Simulation summary

At the rev-vdW-DF2 level, the band of the Si-O stretch of OH bonded to Si (mixed with the bend of OH bonded to Si; motion of the slab's own bonds; the lower in wavenumber of 2 such; 2 modes per cell) at the reacting site before the step B-O-H* + Hf(NMe2)4 → B-O-Hf(NMe2)3* + HNMe2 (earlier: BCl3 binds at O-H and loses Cl as HCl, then H2O replaces the grafted group's Cl with OH, releasing HCl (twice)) on α-cristobalite SiO2(101) with 4.9 single silanols per nm² (1.6 nm² cell) (remark: such values missed their lab check in r2SCAN+rVV10) shows an intensity-weighted band centre (harmonic) of 922 cm-1.